Computed values

HSE06 run on diamond cubic Si (Fd-3m, cubic), (Sn_Si–Fe_i) defect complex, charge +1, spin 3/2, about C2v symmetry, nucleus: Si with 4 Si at 2.35 to 2.36 Å, 4.77 Å from the atom with the most spin, mean of 2 alike finished: net spin on the atom (in its Voronoi cell) = -0.001 electrons, net s spin on the atom (in its PAW sphere) = -0.001 electrons, net p spin on the atom (in its PAW sphere) = -0.002 electrons, net d spin on the atom (in its PAW sphere) = 0.001 electrons
PBEsol on HSE06 geometries run on 4H-SiC (P63mc, hexagonal), Ni_i center, 4H polytype, charge +1, spin 1/2, about Cs symmetry, nucleus: Si with 4 C at 1.85 to 2.00 Å and 1 Ni at 2.26 Å, 2.26 Å from the atom with the most spin finished: net spin on the atom (in its Voronoi cell) = 0.018 electrons
DD-PBE0 on HSE06 geometries run on monoclinic HfO2 (P21/c, monoclinic), Hf_i center, charge +3, spin 1/2, about C1 symmetry, nucleus: Hf with 7 O at 2.00 to 2.24 Å, 2.92 Å from the atom with the most spin finished: net spin on the atom (in its Voronoi cell) = 0.031 electrons
r²SCAN on HSE06 geometries run on α-quartz SiO2, Nb_Si center, charge 0, spin 1/2, about C2 symmetry, nucleus: Nb with 4 O at 1.89 to 1.90 Å, part of the defect and with the most spin finished: net spin on the atom (in its Voronoi cell) = 0.747 electrons